First-principles data

- intermetallic Nb3NiMo4 [P4/mmm]: GGA-PBEsol (remark: without LO-TO splitting) top zone-centre optical mode 254 cm⁻¹